Computed values

At the r²SCAN level, ZrCuSiAs-type LaMnAsO (space group P4/nmm) shows a NN La–O separation of 2.38 angstrom and a NN Mn–As separation of 2.55 angstrom. According to r²SCAN, AuInGeSe3 (space group Cmcm) has a mass per unit volume of 7.12 g/cc. According to r2SCAN+rVV10, Y3RhTe (space group P21/m) has a reflectivity at 450 nm of 38 %, a reflectivity at 550 nm of 35 %, a reflectivity at 633 nm of 38 % and a reflectivity at 650 nm of 39 %. At the r²SCAN level, monoclinic niobium nickel sulfide Nb2NiS5 (space group C2/m, monoclinic) shows a mean atomic volume of 18 Å^3/atom.